Simulation summary

Ca2Ir4ZnSi3 (P-4m2, #115), As on the Si site (As(Si)) (4-fold site), 1 of 9 replaced by r2SCAN-L (remark: doubtful: it includes the strain energy of another functional's geometry) -> substitution energy 0.39 eV
SrY3In2 (Pmc21, #26), (110) face, 14.0 Å slab by GGA-PBEsol -> density of states within about 0.2 eV of the Fermi level 0.996 states/eV per atom
Au4Cu5Zn (C2/m, #12), (010) face, 7.7 Å slab by HSEsol -> calculated band gap 0.00 eV
La2Zn2Al3 (P21/m, #11), neutral Al vacancy (V(Al)) (9-fold site), periodic cell with 28 atoms by LDA -> density of states within about 0.4 eV of the Fermi level 0.614 states/eV per atom